Within r2SCAN meta-GGA, an O atom (neighbours Zn at 2.05 Å (which has 4 O), Zn at 2.07 Å (3 O), In at 2.11 Å (5 O), In at 2.18 Å (6 O); 2.71 Å from the defect) at an O vacancy holding two H (charge +1; as two H on metals; the missing O was bonded to 2 Ga and 2 Zn; nearest metals Ga at 1.8 Å, Zn at 2.1 Å, Ga at 2.7 Å, Zn at 3.0 Å and Zn at 3.6 Å) in amorphous InGaZnO4 of low density (5.24 g/cm³) (remark: a learned potential made the glass; the structure isn't a minimum in HSE06; this form is never the stable one in HSE06) is found to have a Ns↑ − Ns↓ in the atom's PAW sphere of 0.002 electrons and a p-orbital spin population in the atom's PAW sphere of 0.061 electrons.